{"formula": "Mg₅Zn", "sg": "P6̄m2", "xc": "LDA", "calculated band gap [eV]": 0.00}
{"formula": "AgSn₂", "sg": "Pnnm", "xc": "HSE06", "density of states within about 0.2 eV of the Fermi level [states/eV per atom]": 0.338}
{"formula": "LiNbO3", "sg": "P-1", "expt.": "LiNbO3 (R3c): formation enthalpy = -1338 kJ/mol, or -2.774 eV/atom", "xc": "LDA", "remark": "doubtful: it includes the strain energy of another functional's geometry", "formation energy [eV per atom]": -2.85}
{"formula": "In2BSb3", "sg": "P3m1", "xc": "LDA", "volume [Å³ per atom]": 27.7}
{"formula": "Y₂RuNi₃", "sg": "R3̄m", "xc": "revTPSS", "volume [Å³ per atom]": 15.4}
{"formula": "Tl3GaO4Cl4", "sg": "Fmm2", "xc": "r²SCAN+D4", "hole mass (harmonic mean over directions) [m_e]": 1.919, "highest zone-centre vibration of the computed cell [cm⁻¹]": 628.2, "energy of mixing from TlOCl and GaOCl in the Pmmn structure [meV/atom]": 25.97}
{"formula": "Ca₂SnGeSe₄", "sg": "P2/m", "xc": "MACE-MPA-0 (machine-learned potential)", "lowest optical phonon at the zone centre (negative if imaginary) [cm⁻¹]": -48.73}
{"formula": "TiPtZn", "sg": "P3̄m1", "xc": "PBEsol", "bulk modulus [GPa]": 168}